First-principles data

According to r2SCAN on r2SCAN+rVV10 geometries, a surface O atom (bonded to H and 2 Al, and to Al of the adsorbate; donating 2 H bonds to O; 0.1 Å above the adsorbate-free surface's top heavy atom) beside the adsorbed product of the step O-AlMe2* + H2O → O-AlMe(OH)* + CH4 (earlier: AlMe3 monomer binds at O-H and loses Me as CH4) on hydroxylated α-Al2O3(0001) surface with 15.3 bridging OH groups per nm² (surface concentration Γ = 0.73 nm⁻²) (remark: the product may have lower forms) has a Bader charge of O (ground state) of -1.56 e and a Bader charge of O (with the core hole, counting its charge) of -0.95 e.
According to DFT-PBEsol, perovskite SrTiO3 with 1 Ba for Sr in 4 formula units ((001) film at +1% biaxial strain, space group Pmm2, pseudocubic axes a ≤ b) (remark: the same calculation in PBEsol on the r2SCAN+rVV10 structure missed its lab check; for one orientation of the dopants; its symmetry isn't settled) has an optical permittivity along a of 5.87, an optical permittivity along b of 5.87 and an optical permittivity along c of 6.23.
At the r2SCAN on r2SCAN+rVV10 geometries level, the reaction Si-CH3 + HF → Si-F + CH4 of one molecule with one Si-CH3 bond in amorphous hydrogenated silicon carbonitride (a-SiCN:H) containing 39 at.% hydrogen (Si36N22C28H54 model) (at a typical Si–C linkage of 1.87 Å, target Si bonded to 2 N and 2 C, leaving C to 3 H and 1 Si, with Si–C–X angles of 107°, 111° and 115°) (remark: barely checked against measurements; the glass is a bond-switching model; probably about 0.2 eV too low, to judge by coupled cluster on molecules) shows a transition-state energy (relative to the free gas and the empty glass) of 1.65 eV and an activation barrier (from the molecule's lowest state beside the bond) of 1.22 eV.
According to r2SCAN+rVV10, AsH3 on the rutile SnO2 (110) surface, bare (molecularly adsorbed at 0.78 per nm²) (remark: at best metastable, as a reacted form is lower in r2SCAN+rVV10) has a shortest bond from adsorbate As to surface Sn of 2.76 Å and a largest change in As-H bond length on adsorption of -0.022 Å.
According to ωB97M(2)//PBE0-D3(BJ), the gas-phase reaction AlH3 + H2O → AlH2(OH) + H2 (remark: not checked against measurements; the reactants first form a complex; the barrier from the reactants' complex may be much higher) has an activation enthalpy at 298 K (one step, from separated reactants) of -19.0 kJ/mol.
According to RPBE on r2SCAN geometries, Cu on Ru's site at the coherent twin boundary on (111) in Ru (space group Fm-3m) (remark: not checked against measurements; the reference site may not be converged) has a segregation energy (on the site nearest the fault plane, negative if bound) of 0.116 eV and a segregation energy (on the lowest site near the fault, negative if bound) of -0.077 eV.
At the rev-vdW-DF2 level, gaseous GaC9H14NO, the monomer of Ga2(C7H8NO)2(Me)4 (C7H8NO has SMILES CC([O-])c1ccccn1) (from the crystal with space group P2/c, 2 formula units per primitive cell) shows a dipole moment of 5.75 D.
According to PBEsol ΔSCF on r2SCAN+rVV10 geometries, a surface Si atom (bonded to 3 Co and 2 Si, and to C of the adsorbate; level with the adsorbate-free surface's top heavy atom; one of 2 alike) beside intact adsorbed thiophene on Si-terminated bare CoSi2(111) surface (outermost trilayer Si-Co-Si) (surface concentration Γ = 0.91 nm⁻²) (remark: its lab check passed, but had no case like this) has a core-level Si 2p3/2 binding energy (from the Fermi level, calibrated to one measured line) of 99.43 eV and a core-level Si 2p3/2 binding-energy shift (relative to the substrate's own line) of -0.15 eV.
According to rev-vdW-DF2, the reaction Mo((CH3)3CN)2Cl2* + Al* → Mo((CH3)3CN)2Cl* + AlCl* on Mo(110) (remark: this method missed its lab check; the barrier may be far too high, as the path may not begin at the reactant's lowest pose; an earlier saddle may be higher) has an activation barrier from the separately adsorbed reactants of 0.55 eV.
At the RPBE ΔSCF on r2SCAN+rVV10 geometries level, an N atom (bonded to 2 H and C, and to Ru of the surface) of intact adsorbed aniline on bare RuAl(110) (coverage 1.00 per nm²) (remark: not checked against measurements) shows a core-level N 1s binding-energy shift (relative to N bonded to 2 H and C in gaseous aniline, after adding the adsorbate-free surface's work function) of -0.21 eV.
At the r2SCAN+rVV10 level, the reaction SiH4(g) + H* → SiH3* + H2(g) (exchange with a surface group; the molecule's Si atom gives one of its own H atoms to the leaving group, and takes the surface's) at a surface Ge atom on (2×1) phase of H-covered Ge(001) (lateral cell area of 2.56 nm²) (remark: not checked against measurements) shows an adsorption energy before reaction (negative if bound) of -0.21 eV, a reaction energy (from the separated reactants to the separated products) of -0.30 eV, a reaction energy (from the separated reactants to the adsorbed products, before desorption) of -0.32 eV and a desorption energy of the gaseous product of 0.02 eV.
At the PBE0-D3(BJ)//ωB97X-D3(BJ) level, dissociative ionization of gaseous Ni(PF3)2 to Ni(PF3)⁺ + PF3 + 2e⁻ by electron impact (remark: not checked against measurements) shows a thermochemical threshold energy at 0 K of 8.75 eV.
According to DFT-r2SCAN, an O atom (neighbours Zn at 1.97 Å (which has 4 O), Zn at 2.00 Å (4 O), Zn at 2.05 Å (4 O), Zn at 2.16 Å (4 O); 1.97 Å from the defect) at an O vacancy (charge +2; the missing O was bonded to 2 In and 2 Zn; nearest metals Zn at 1.8 Å, Zn at 2.4 Å, In at 2.6 Å, Zn at 2.6 Å and In at 2.7 Å) in amorphous In-Zn-O with In:Zn = 1:3 (remark: such values missed their lab check; a learned potential made the glass) has a quadrupole coupling C_Q of ¹⁷O of -3.92 MHz and a field-gradient asymmetry η of 0.45.
At the DFT-HSE06 level, the Ru_i defect in trigonal YOF (remark: a lower state may be missing; this method missed its lab check on levels) shows a zero phonon line (hole capture at charge +1) of 4.01 eV, a relaxation energy (hole capture at charge +1) of 1.55 eV, a mean phonon energy (hole capture at charge +1) of 55 meV, a lower bound on the Huang Rhys factor (hole capture at charge +1) of 28.2, a classical barrier to nonradiative capture (hole capture at charge +1) of 0.97 eV and an emission peak if radiative (hole capture at charge +1) of 2.45 eV.
At the DFT-HSE06 level, the V_N–V_B pair in h-BN (space group P63/mmc, No. 194) (at the measured lattice, charge -1, spin 1/2, about C2v symmetry, nucleus: B with 3 N at 1.44 to 1.47 Å, 3.81 Å from the atom with the most spin, mean of 2 alike) (remark: in a test radical the isotropic part was over 25% off the all-electron value) shows a principal ¹¹B hyperfine value (smallest in size) of 5.00 MHz, a principal ¹¹B hyperfine value (middle in size) of 5.17 MHz, a principal ¹¹B hyperfine value (largest in size) of 7.25 MHz and a core-polarization part of the isotropic ¹¹B hyperfine coupling of -0.23 MHz.
According to optB88-vdW//r2SCAN+rVV10, the reaction N-H* + Hf(NMe2)4 → N-Hf(NMe2)3* + HNMe2 (Hf(NMe2)4 = tetrakis(dimethylamido)hafnium) at a full inhibitor layer of acetylacetone (enol) (bound by Hacac + NH2* → C5H7O2* + NH3; 3.4 per nm²), less one molecule per cell, on amorphous Si3N4 with 4.3 NH2 and 4.3 NH per nm² (1.16 nm² cell) (remark: not checked against measurements; its edge-sharing tetrahedra may be unusually reactive; one patch of a glass that a learned potential made; the slab has a lower form) has a transition-state energy (relative to the separated reactants) of 0.98 eV, an activation barrier (from the adsorbed state) of 2.20 eV, a shift of the transition-state energy by the inhibitor (inhibited less uninhibited surface, each at its best site) of 1.92 eV, a reaction energy (from the separated reactants to the adsorbed products) of 0.54 eV and a reaction energy (from the separated reactants to the separated products) of 0.55 eV.
At the r2SCAN-D4//PBE0-D3(BJ) level, the gas-phase reaction Si(iBu)F3 → SiF3 + iBu shows a bond dissociation enthalpy at 298 K of 379.7 kJ/mol.
According to transition-state theory on ωB97M-V//r2SCAN+rVV10, tricarbonyl(trimethylenemethane)ruthenium adsorbed on a full inhibitor layer of acetylacetone (enol) (bound by Hacac + OH* → C5H7O2* + H2O; 3.1 per nm²), less one molecule per cell, on amorphous Ta2O5 with 4.7×10¹⁴ OH/cm² (lateral cell area 1.27 nm², under 10 Pa of gas) (remark: not checked against measurements; one patch of a glass that a learned potential made; the slab has a lower form; with estimated vibrations) has a log10 of the equilibrium fractional coverage by the intact molecule, ignoring reactions (250 °C) of -6.0.
According to DFT-PBEsol, the band of the antisymmetric deformation of CH3 bonded to O (4 modes per cell) at the reacting site after the step O-H* + SiPh(OMe)3 → O-SiPh(OMe)2* + MeOH on α-cristobalite SiO2(101) slab bearing 4.9 single silanols (≡Si-OH) per square nanometer of surface (A_cell = 1.6 nm²) (remark: not checked against measurements; the product may have lower forms; rough, from few k-points) has an infrared intensity (per cell, summed over both in-plane directions) of 31 km/mol.
At the ωB97M-V//PBE0-D3(BJ) level, the gas-phase reaction Ir(EtCp)(cod) → Ir(EtCp) + cod (cod: 1,5-cyclooctadiene) (remark: not checked against measurements) shows a bond dissociation enthalpy at 298 K of 489.3 kJ/mol, a Gibbs energy of reaction at 298 K and 1 bar of 417 kJ/mol, a Gibbs energy of reaction at 500 K and 1 bar of 367 kJ/mol and a Gibbs energy of reaction at 700 K and 1 bar of 318 kJ/mol.
According to DD-RSH-CAM, the Na_Hf defect in ordered Hf0.5Zr0.5O2 (space group P21, No. 4) (ordered phase of the alloy) has a transition level above valence band (0/-1) of 1.80 eV, a transition level below conduction band (0/-1) of 4.94 eV, a transition level above valence band (-1/-3) of 2.24 eV and a transition level below conduction band (-1/-3) of 4.51 eV.
At the LAK on r2SCAN geometries level, a Zn atom (with a share of the trapped electrons; neighbours O at 1.92, 1.93 and 2.03 Å; nearest metal In at 2.65 Å; 4.23 Å from the defect) at interstitial H (charge -1; as a hydroxyl; nearest metals Ga at 2.5 Å, Zn at 2.6 Å, Zn at 2.7 Å, In at 2.7 Å and Zn at 2.8 Å) in melt-quenched amorphous InGaZnO4 (quench rate 270 K/ps) (remark: such values missed their lab check; a learned potential made the glass; it may ionize in a larger cell; metals trap two of the electrons, and in HSE06 such forms are almost never as stable as charge +1; includes a lasting rearrangement of the glass) shows a quadrupole coupling C_Q of ⁶⁷Zn of -25.0 MHz and a field-gradient asymmetry η of 0.46.
According to DFT-HSE06, the V_Zn–Mg_Zn pair in ZnO (charge 0, spin 1, about C1 symmetry, nucleus: O with 3 Zn at 2.00 to 2.01 Å, 3.66 Å from the atom with the most spin) has an isotropic ¹⁷O hyperfine coupling a of -27.3 MHz, an axial ¹⁷O hyperfine coupling b (A∥ = a + 2b) of -62.2 MHz, a quadrupole coupling eQVzz/h of ¹⁷O of -13.1 MHz, a field-gradient asymmetry η of 0.00, a net spin on the atom (in its Voronoi cell) of 0.848 electrons and a net s spin on the atom (in its PAW sphere) of 0.013 electrons.
At the optB88-vdW//rev-vdW-DF2 level, the reaction Al(EtCp)I2* → AlI2* + (EtCp)* on Al/Ir-terminated IrAl(110) (remark: this method puts whole depositions too far uphill) shows a reaction energy (each species adsorbed separately) of 0.10 eV.
At the DFT-r2SCAN level, an O atom (bonded to 2 In and 1 Zn; 2.64 Å from the defect) at an O vacancy (charge +2; the missing O was bonded to 2 In and 1 Ga; nearest metals In at 2.2 Å, Ga at 2.5 Å, In at 2.5 Å, Zn at 3.4 Å and In at 3.9 Å) in amorphous indium gallium zinc oxide with an atomic ratio of In:Ga:Zn = 1:1:2 (remark: not checked against measurements; a learned potential made the glass; includes a lasting rearrangement of the glass; without the cell's charged background, about 0.2 eV higher per unit of positive charge; with the core hole its sign may differ) shows an initial-state O 1s binding-energy shift (relative to its element's mean in the defect-free film) of -0.47 eV and an initial-state O 1s binding-energy shift (relative to the same atom without the defect) of 0.02 eV.
At the PBEsol on HSE06 geometries level, an O vacancy with added F (charge +1; 1.3 Å into the amorphous InGaZnO4 from the interface; nearest its centre are F at 0.0 Å, Ga at 1.9 Å and In at 2.2 Å) in a stack of a-SiO2 on a-InGaZnO4 (remark: atoms' shifts narrowly missed their lab check; one small model of the interface; includes a wider rearrangement of the stack) shows an initial-state O 1s binding-energy shift caused by the defect (one atom 3.0 Å from the defect's centre) of 0.42 eV, an initial-state In 3d binding-energy shift caused by the defect (one atom 3.0 Å from the defect's centre) of 0.79 eV, an initial-state Zn 2p binding-energy shift caused by the defect (one atom 3.1 Å from the defect's centre) of 0.06 eV, an initial-state O 1s binding-energy shift caused by the defect (mean over 2 atoms 3.1 Å from the defect's centre, the lower in value of 2 sorts there) of 0.19 eV, an initial-state O 1s binding-energy shift caused by the defect (one atom 3.1 Å from the defect's centre, the higher in value of 2 sorts there) of 0.27 eV and an initial-state O 1s binding-energy shift caused by the defect (one atom 3.2 Å from the defect's centre) of 0.63 eV.
At the ωB97M-V/SMD//B3LYP-D4 level, OH⁻-mediated cleavage of the Si–O bond of Si(OH)2-O in cyclic Si(OH)2O(SiH2O), a molecular model of strained SiO2, in water (extra explicit waters: 3, etchant: 1 M, mechanism: associative) (remark: this method missed its lab check) shows an electronic energy of the reactant complex relative to the separated reactants of -105.3 kJ/mol, an electronic energy of the first transition state relative to the separated reactants (Si-O forms) of -68.8 kJ/mol, an electronic energy of the first intermediate relative to the separated reactants (adduct) of -69.3 kJ/mol, an electronic energy of the second transition state relative to the separated reactants (H transfer) of -63.4 kJ/mol, an electronic energy of the second intermediate relative to the separated reactants (adduct) of -72.6 kJ/mol and an electronic energy of the third transition state relative to the separated reactants (2 H transfers) of -67.4 kJ/mol.
At the r2SCAN+rVV10//rev-vdW-DF2 level, Nb–ring bond cleavage on Si-terminated NbSi2(10-12) (Nb(cyclo[CCHCHCHCH])* → Nb* + cyclo[CCHCHCHCH]*) (remark: the same calculation in rev-vdW-DF2 missed its lab check; the surface itself rearranges; a much lower path may exist; DFT didn't follow the whole path; the saddle is mainly another motion than the bond's breaking) shows an activation barrier from the adsorbed reactant of 2.89 eV.
According to DFT-r2SCAN, a Zn atom (bonded to 4 O; 3.44 Å from the defect) at an O vacancy holding two H (charge 0; as two H on metals; the missing O was bonded to 2 Ga and 2 Zn; nearest metals Ga at 1.9 Å, Zn at 2.3 Å, Zn at 2.7 Å, Zn at 3.0 Å and Ga at 3.0 Å) in amorphous Ga-Zn oxide (Ga:Zn = 1:1) (remark: not checked against measurements; a learned potential made the glass; with the core hole its sign may differ) has an initial-state Zn 1s binding-energy shift (relative to its element's mean in the defect-free film) of -0.32 eV and an initial-state Zn 1s binding-energy shift (relative to the same atom without the defect) of 0.02 eV.
According to ωB97X-D3(BJ), gaseous GaMe2⁻ (singlet, anion of: dimethylgallium) has a Ga-C distance (center to ligand) of 2.093 Å and a C-Ga-C angle of 95 degrees.
According to r2SCAN-D4/SMD//B3LYP-D4, H3O⁺-assisted B–O bond scission by aqueous HF in the B(OH)2–OSi(OH)3 cluster model of borosilicate glass (3 more waters included explicitly, 1 mol dm⁻³ etchant with its components already associated, proceeds associatively) (remark: this method missed its lab check; the change with temperature is unreliable) has a log10 of the Eyring rate per bond in s⁻¹ (80 °C, 1 mol/L of preassociated etchant) of 4.9.
According to a collision-limit estimate on CCSD(T)//PBE0-D3(BJ), the gas-phase reaction GeH3(OiPr) → GeH2(OiPr) + H (remark: not checked against measurements) has a log10 of an upper bound on the high-pressure rate constant in s⁻¹ (200 °C) of -21.8, a log10 of an upper bound on the high-pressure rate constant in s⁻¹ (300 °C) of -15.1 and a log10 of an upper bound on the high-pressure rate constant in s⁻¹ (400 °C) of -10.3.